DFT results

A neutral Au self-interstitial in AuSn3 in C2 (32-atom cell, Sn-rich) was studied in HSE (remark: doubtful: it includes the strain energy of another functional's geometry), where its defect formation energy equals 0.4 eV.